DFT results

Formula, Symmetry, Case, Method, Remark, Result
gaseous SiMe3(NCO), -, name: (isocyanato)trimethylsilane, B2GP-PLYP-D3(BJ)//ωB97X-D3(BJ), not checked against measurements; the ion is at best metastable; a dipole-bound anion wouldn't show in this basis, EA_adiab -0.71 eV
clean Si(001)-2×1, -, "reaction SiH4(g) → SiH3* + H* (dissociative adsorption) at facing atoms of two dimer rows (bare Si and bare Si), 2.36 nm² cell", r2SCAN+rVV10, not checked against measurements, E_ads before reaction (negative = bound) -0.43 eV
a vacancy of S beside a vacancy of S across the layer in free-standing monolayer 2H-MoS2, -, -, dielectric-dependent range-separated hybrid r2SCAN, such values missed their lab check, (0/+) thermodynamic transition level above the valence band edge 0.16 eV; (0/+) thermodynamic transition level below the conduction band edge 2.60 eV; CTL (+1/0) w.r.t. vacuum -6.50 eV; (-/0) thermodynamic transition level above the valence band edge 2.02 eV; (-/0) thermodynamic transition level below the conduction band edge 0.73 eV; CTL (0/-1) w.r.t. vacuum -4.64 eV
wurtzite AlN with 16.7% Gd on the cation sublattice, -, "(0001) film at 0% biaxial strain, one quasi-random Al40Gd8N48 cell", r2SCAN+rVV10, not checked against measurements, a 3.227 Å; lattice constant c 5.106 Å
c-AsB, -, "arsenic-site fluorine, neutral, F relaxed off the site, 1e20 defects/cm³", r2SCAN + T-matrix and Boltzmann transport, this method missed its lab check, lattice thermal conductivity κL at room temperature in the mass-only approximation for defect scattering 239 W/m-K; lattice thermal conductivity at room temperature with defect scattering from force-constant changes only 93.3 W/m-K
α-Al2O3, R-3c, "vacancy of Al next to interstitial H, charge -2, C1 symmetry, local vibrational mode: the highest of 3, mainly a stretch of O-H", PBEsol at r2SCAN's lattice, -, harm. freq. 3166 1/cm
diffusion of the W vacancy along the coincidence interface of tetragonal WSi2(110) with Ti-terminated TiN(111), -, "matched at 4:9 surface cells, rotated by 0.2°, TiN strained by 1.2% and 0.4%", DFT (r2SCAN), this method missed its lab check; an idealized interface, segregation energy referenced to the identical defect in bulk WSi2 (negative values favor segregation) -1.84 eV
Ru(10-10) slab with a single Al-for-Ru substitution at 0.7 Å depth, -, -, rev-vdW-DF2, this method missed its lab check on pure metals, Al_Ru defect formation energy with chemical potentials from solid Al and solid Ru -1.56 eV; E_segr from a like site at 4.6 Å depth to this site (negative if exothermic) -0.97 eV
wurtzite GaN, -, "nitrogen-site phosphorus next to nitrogen-site phosphorus, in its lowest form at each charge", hybrid DFT (HSE06), not checked against measurements, "ΔEf (q = +2, EF = E_VBM) at a hydrostatic volume change ΔV/V0 = -1.5% 506 meV; ΔEf (q = +2, EF = E_VBM) at a hydrostatic volume change ΔV/V0 = +1.5% -496 meV; change in defect formation energy at -2% biaxial strain in the (001) plane for charge state +2, with the Fermi level at the VBM 834 meV; change in defect formation energy at +2% biaxial strain in the (001) plane for charge state +2, with the Fermi level at the VBM -580 meV; formation energy at -1% strain under [100] uniaxial stress relative to the unstrained crystal, charge state +2, energetically most favourable orientation, Fermi level at the valence band maximum 46 meV; formation energy at +1% strain under [100] uniaxial stress relative to the unstrained crystal, charge state +2, energetically most favourable orientation, Fermi level at the valence band maximum -154 meV"
N at the Σ7 (321)[-111] symmetric tilt grain boundary in bcc Mo, -, "interstitial, 2.69 solute atoms per nm²", r2SCAN + Landauer transport, this method missed its lab check on pure metals' clean boundaries; may not be converged, ΔγGB (specific resistance change from the clean GB) 0.127 fΩ m²; ASR (area-specific resistance) 0.893 fΩ m²; mean electron reflection probability 51.5 %; Landauer–Büttiker conductance per unit area 0.5772 ×10¹⁵ S/m²
filled skutterudite Fe4LaP12, -, r2SCAN structure, r2SCAN + Boltzmann transport with a constant mean free path, not checked against measurements, three-axis average of the transverse orbital MR at a field-mean free path product of 100 T nm 0.82 %; three-axis average of the transverse orbital MR at a field-mean free path product of 1000 T nm 29 %; ordinary (orbital) longitudinal magnetoresistance averaged over three axes at a field–mean-free-path product of 100 T nm 0.50 %; ordinary (orbital) longitudinal magnetoresistance averaged over three axes at a field–mean-free-path product of 1000 T nm 13 %
O interstitial at the Σ5 (310)/[001] symmetric tilt GB in CoSi2 (fluorite structure), -, "most stable site, one solute atom per 0.89 nm²", DFT (r2SCAN), -, distance from the O solute to the nearest Si atom 1.71 Å; Bader charge on the O solute atom -1.79 e; Voronoi volume of the O solute 12.6 Å³
short-circuited W(110)/Pca2_1-Hf0.5Zr0.5O2(001)/W(110) heterostructure, -, "8 cation planes thick, ordered alloy, at -2% biaxial strain, bcc W strained to fit the film, abrupt single-domain model, polarization counted from cubic fluorite, planes counted from the interface that the polarization points away from", r2SCAN+rVV10, not checked against measurements, mean QTAIM charge of the cations in cation plane 1 2.46 e; mean QTAIM charge of the cations in cation plane 2 2.66 e; mean QTAIM charge of the cations in cation plane 3 2.66 e; mean QTAIM charge of the cations in cation plane 4 2.66 e; mean QTAIM charge of the cations in cation plane 5 2.66 e; mean QTAIM charge of the cations in cation plane 6 2.66 e
trivalent Si center back-bonded to two Si atoms and one O atom near the Si(001)/HfO2 interface, -, "0.6 Å into the Si from interface 2, the lower (001) face of Si against HfO2, total charge +1, reaction: Si-H + H in a bond of the channel → bare Si + H2", DFT (r2SCAN), one path at one site in one model; the same calculation in HSE06 missed its lab check, "EIS − [E(DB⁰) + E(H2, gas) + E(h⁺ at Si VBM)] -0.40 eV; transition-state energy relative to the isolated neutral dangling bond, gas-phase H2 and a hole at the Si valence-band maximum 0.65 eV; energy of the final state with respect to the bare neutral dangling bond, a free H2 molecule and a hole at the silicon valence band maximum -0.03 eV"
wurtzite Ga0.75Sc0.25N with 4.17% Gd on the cation sublattice, -, "stress-free, one quasi-random Ga34Sc12Gd2N48 cell", DFT-PBEsol, not checked against measurements, static k value perpendicular to the c-axis at fixed strain 11.32; static relative permittivity εr along c at constant strain 13.86
clean RuAl(110) slab, -, "surface Ru atom (bonded to 6 Al and 4 Ru, and to C and O of the adsorbate; 0.1 Å above the adsorbate-free surface's top heavy atom; one of 3 alike) beside intact adsorbed W(CO)6, coverage 1.00 per nm²", RPBE ΔSCF on r2SCAN+rVV10 geometries, "its lab check passed, but had no case like this; its calibration, in a metal, may not carry over; at best metastable, as a reacted form is lower", "Ru 3d5/2 BE (vs. EF, one-point calibration to experiment) 279.00 eV"
AuLiSn, P6_3/mmc, r2SCAN structure, DFT (r2SCAN), -, mean Fermi velocity vF 11.4 ×10⁵ m/s
gas-phase dissociation Hf(MeCp)Me(OMe) → Hf(MeCp)Me + OCH3, -, -, B2GP-PLYP-D3(BJ)//ωB97X-D3(BJ), not checked against measurements, 0 K bond dissociation energy 5.39 eV
amorphous-phase Ta3N5, -, "reaction Ta-N + H2O → Ta-OH + H-N of one molecule with one Ta-N bond, at one 2.06 Å bond picked for a low transition state, with the attacked Ta bonded to 6 N, and the leaving N to 3 Ta at angles of 103° and 119° to the bond", PBE0-D3(BJ) on r2SCAN+rVV10 geometries, a learned potential made the glass; the attacked bond doesn't fully break, calculated Eg(Γ) at the transition state 3.04 eV; calculated Γ-point band gap of the product supercell 3.05 eV
dissociation of MnBr⁺ into Mn and Br⁺ in the gas phase, -, -, ωB97M-V//ωB97X-D3(BJ), "not checked against measurements; includes a large, rough spin-orbit shift", 0 K dissociation energy 6.71 eV
BRh, P6_3/mmc, -, PBEsol + Boltzmann transport with electron-phonon scattering, the same calculation in r2SCAN missed its lab check, "phonon-limited electrical resistivity along a at 295 K 8.62 micro-ohm cm; c-axis phonon-limited resistivity at 295 K 5.55 micro-ohm cm; phonon-limited ρ (295 K, from direction-averaged σ) 7.28 micro-ohm cm; electron mean free path at 295 K, ρλ/ρph 24.7 nm"
decomposition of surface-bound CH to atomic C and H on the aluminum-terminated (110) facet of Al3Ta, -, -, rev-vdW-DF2, -, "r(C···H) of the scissile bond in the transition structure 1.86 Å; abs(ν_imag) at the TS, rigid slab 842 1/cm; net Bader charge on the adsorbate in the activated complex -2.44 e; change in forward activation energy on including zero-point energy -0.16 eV"
gas-phase reaction [Pb(NEt2)2]2 → 2 Pb(NEt2)2, -, -, PBE0-D3(BJ), not checked against measurements, Δ_dissH(298 K) 138.9 kJ/mol; ΔS of reaction at T = 298 K and p = 1 bar 230 J/(mol K)
GaInO4Zn, P2/m, "indium vacancy defect next to oxygen-site nitrogen, with its cations ordered, in its lowest form at each charge", DD-r2SCAN, the supercell may bias an open shell's anisotropy; not checked against measurements, "gradient of formation energy against tensile biaxial strain, (001) plane, charge +1, p-type limit (EF at VBM) 123 meV/%; dE_f/dε (uniaxial stress ∥ [100], tensile ε > 0, q = +1, EF = E_VBM) -35 meV/%"
rock salt MgO, -, "magnesium-site boron, charge +1, atom: O with 1 B at 1.41 Å and 4 Mg at 2.17 to 2.25 Å, 1.4 Å from the defect", DFT (r2SCAN), -, ground-state q_Bader(O) -1.67 e; defect-induced change in the Bader charge on oxygen 0.00 e
amorphous SiO2 with 4.1 OH per nm², -, "reaction O-H* + MoO2Cl2 → O-MoO2Cl* + HCl at a full inhibitor layer of dichlorodimethylsilane (bound by SiMe2Cl2 + H* → SiC2H6Cl* + HCl; 2.8 per nm²), less one molecule per cell,, 1.45 nm² cell", r2SCAN+rVV10, not checked against measurements; one patch of a glass that a learned potential made; the slab has a lower form, ΔETS (vs. separated reactants) 0.22 eV; activation barrier from the adsorbed state 0.92 eV; ΔE_rxn (separated reactants → adsorbed products) -0.24 eV; net reaction energy with reactants and products at infinite separation -0.01 eV
a-HfO2 slab with 6.7 surface OH per nm², -, "reaction [C6H6N]* + MoCl5 → Cl* + [C6H6N]MoCl4 at a full inhibitor layer of aniline (bound by aniline + OH* → C6H6N* + H2O; 4.2 per nm²), less one molecule per cell,, 1.19 nm² cell", r2SCAN+rVV10, not checked against measurements; one patch of a glass that a learned potential made, ΔETS (vs. separated reactants) -0.89 eV; activation barrier from the adsorbed state 0.97 eV; net reaction energy with reactants and products at infinite separation -0.86 eV
Al7GaN8, Cm, "aluminum-site boron, an ordered alloy, on the 4b site with 4 N neighbours at a mean 1.89 Å", DD-RSH-CAM, -, (0/2+) thermodynamic transition level above the valence band edge 0.61 eV; (0/2+) thermodynamic transition level below the conduction band edge 5.38 eV
"fluorinated wurtzite ZnO(0001), with 5.6 bridging F per nm²", -, surface O atom (bonded to 4 Zn; 2.0 Å below the surface's top heavy atom; one of 6 alike), r2SCAN ΔSCF on r2SCAN+rVV10 geometries, "its lab check passed, but had no case like this; the slab has an unscreened polarization field", "EB(O 1s) (E_vac = 0, calibrated to one experimental line) 535.78 eV; final-state contribution to the O 1s core-level shift relative to the substrate peak 0.25 eV"
"Al0.75Sc0.25N, layered hexagonal, buckling suppressed by constraint, Ga dopant on 50% of cation sites", -, "stress-free, one quasi-random Ga24Sc12Al12N48 cell", DFT-PBEsol, the same calculation in HSE06 missed its lab check, calculated bandgap (counting any defect levels) 2.0 eV
CH3CCH* + O* → CH2CCH* + OH* on W(110), -, -, rev-vdW-DF2, not checked against measurements, "reaction energy relative to isolated adsorbed species, without coadsorbate interactions 1.38 eV"
gas-phase dissociation SbH2(tBu)⁻ → SbH2⁻ + tBu, -, -, ωB97M-V//ωB97X-D3(BJ), not checked against measurements; the ion is at best metastable, 0 K dissociation energy 0.15 eV